DFT results

According to harmonic transition-state theory on r2SCAN+rVV10//rev-vdW-DF2, the reaction CHC* → C2* + H* on Mo(110) (remark: the same calculation in rev-vdW-DF2 missed its lab check on barriers) has a log10 of the forward rate constant in s⁻¹ (200 °C) of 3.6, a log10 of the forward rate constant in s⁻¹ (300 °C) of 5.3, a log10 of the forward rate constant in s⁻¹ (400 °C) of 6.5 and a log10 of the backward rate constant in s⁻¹ (300 °C, per site at unit coverages) of 2.6.
According to harmonic transition-state theory on rev-vdW-DF2, CHC(a) → CH(a) + C(a) on the ruthenium (0001) surface (remark: this method missed its lab check on barriers) has a log10 of the forward rate constant in s⁻¹ (200 °C) of 2.1, a log10 of the forward rate constant in s⁻¹ (300 °C) of 3.9, a log10 of the forward rate constant in s⁻¹ (400 °C) of 5.3 and a log10 of the backward rate constant in s⁻¹ (300 °C, per site at unit coverages) of 1.1.